DFT results

Q: What does HSE06@PBE give for a neutral missing tellurium atom (v_Te) (site 2 of 2) in In4Te2SeS (No. 156) (32 atoms per supercell)?
A: The computed maximum gap around the Fermi energy is 0.585 eV and the computed E_LUMO − E_HOMO is 0.585 eV.

Task: estimate the PBEsol0 result for ZnSiN2 (No. 156) ((0001) biaxial strain ε∥ = -0.75%, ordered-cell indexing).
Answer: computed maximum gap around the Fermi energy 2.800 eV and computed E_LUMO − E_HOMO 2.800 eV